Computed values

Q: What does one-shot HSE06 on r2SCAN+rVV10 orbitals and geometries give for a free-standing (110) film of 8 cation layers cut from polar orthorhombic (Pca21) ZrO2 (polar axis c, with 4 H2O taken up on each face per 37 Å² cell) (remark: the same calculation in r2SCAN+rVV10 missed its lab check)?
A: The surface energy (mean of both faces, relative to the crystal and free H2O at 0 K) is -0.48 J m⁻² and the adsorption energy per H₂O relative to the bare film (negative if favorable) is -1.169 eV.